We ran r2SCAN+rVV10 on rhombohedral K2As (R-3m) and found that its incompressibility is 20 GPa.
We ran r²SCAN on tetragonal Mg3Rh5B2 (P4/mbm) and found that its incompressibility is 163 GPa.
When InCrCl6 (C2) is calculated with r2SCAN+rVV10, the incompressibility is 20 GPa.
When monoclinic sodium orthoniobate (Na3NbO4) (C2/m) is calculated with r2SCAN+rVV10, the incompressibility is 79 GPa.
When rhombohedral CuGeAsSe (R3m) is calculated with r2SCAN+rVV10, the incompressibility is 74 GPa.
We ran r2SCAN+rVV10 on monoclinic XeTe2O2F10 (P21/c) and found that its incompressibility is 15 GPa.
We ran r²SCAN on O3-NaScO2 and found that its incompressibility is 115 GPa.
When rhombohedral LaGdO2 (R-3m) is calculated with r²SCAN, the incompressibility is 123 GPa.
When monoclinic Zn3Te2Se (Cc) is calculated with r2SCAN+rVV10, the incompressibility is 57 GPa.
When tetragonal CeTiGe (I4/mmm) is calculated with r²SCAN, the incompressibility is 73 GPa.
We ran r²SCAN on TcAg8Ge7Si8P24 (Cm) and found that its incompressibility is 88 GPa.
We ran r2SCAN+rVV10 on orthorhombic Sr2AuZn (Amm2) and found that its incompressibility is 35 GPa.